Calculations on the Y5Te(110) surface [P4/mmm, No. 123] (5.4 Å film) with DFT (PBEsol) yield a surface energy of 0.89 J/m2.